DFT results

Co4 Cu3 Ni3 Pt2 (space group Pmc2_1, #26), 2 + 2 superlattice by DFT (PBEsol) => average volume per atom 11.6 A^3/atom
Cr1 Ti2 (space group I4/mmm, #139) by TPSS => calculated E_gap 0.00 eV
Cu5 Ti1 (space group Cmmm, #65) by hybrid DFT (HSE06) => density of states within about 0.4 eV of the Fermi energy 0.481 states/eV per atom
Ir1 Nb2 Pt1 Si2 (space group P2_1/c, #14), 2 + 2 superlattice by DFT (r2SCAN) => density of states within about 0.4 eV of the Fermi energy 0.432 states/eV per atom
Al2 Br1 Cl1 S1 Se1 (space group Pm, #6), 1 + 1 superlattice by vdW-DF => harmonic mean of the directional hole effective masses 1.187 m0
Ca2 O6 Pb1 Zr1 (space group C2/m, #12) by SevenNet-l3i5 (machine-learned potential) => average volume per atom 14.0 A^3/atom
Ge2 S1 Se3 Sn2 (space group Pm, #6), 4 + 4 superlattice by r2SCAN+rVV10 => density 5.428 g/cm^3, mean nearest-neighbour distance 2.589 Å, lattice constant a 4.545 Å, unit-cell parameter b 3.920 Å, c 22.37 Å, conventional-cell β 90.19 deg
As1 Ge1 P1 Sn1 Zn1 (space group P1, #1) by hybrid DFT (HSE06) => average volume per atom 22.0 A^3/atom
Ni2 Pd1 (space group P-3m1, #164) by PBEsol+DMFT => largest long-lived d-shell local moment in the paramagnetic state 0.487 Bohr magnetons, largest instantaneous d-shell moment m_inst 1.050 Bohr magnetons, quasiparticle mass enhancement 2.779
Al1 Ga1 La1 Pd1 (space group Amm2, #38), 1 + 1 superlattice by DFT (PBEsol) => E_form -0.76 eV per atom
VMoNi4 (space group Pmmm), 1 + 1 superlattice by DFT (r2SCAN) => E_form -0.13 eV per atom
Cr1 Ni1 W1 (space group Imma, #74) by DFT (PBEsol) => density of states within about 0.4 eV of the Fermi energy 1.103 states/eV per atom
Ga1 Nb1 W1 (space group I4mm, #107) by PET-OMat-S (machine-learned potential) => polycrystalline shear modulus in the Voigt-Reuss-Hill approximation 90.58 GPa, isotropic Young's modulus in the Voigt–Reuss–Hill (VRH) scheme 233.9 GPa, single-crystal elastic constant C11 268.2 GPa, single-crystal elastic constant C12 149.4 GPa, single-crystal elastic constant C13 125.9 GPa, single-crystal elastic constant C33 346.0 GPa
BaEuZn4Si3Ge (space group Amm2), 1 + 1 superlattice by DFT (PBEsol) => average distance between Ba and its 16 nearest neighbours 3.324 Å
Co2 Mo1 Pt4 W1 (space group Amm2, #38), 1 + 1 superlattice by SOGGA11 => density of states within about 0.4 eV of the Fermi energy 0.986 states/eV per atom, spin polarization ratio near the Fermi energy -13.56 %, largest single-site spin moment (m_max) 0.476 Bohr magnetons
Hf2 Rh1 Zr3 (space group R-3m, #166) by DFT (r2SCAN) => density of states within about 0.4 eV of the Fermi energy 1.086 states/eV per atom